[DFT (r2SCAN)] Bi2 Ir1 (No. 162): formation enthalpy = 0.04 eV/atom
[DFT (PBE)] O4 Pt1 Zn2 (No. 74): crystallographic density Dx = 7.96 g/cc, decomposition energy (negative if stable) = -6 meV atom⁻¹, E_coh = 3.92 eV/atom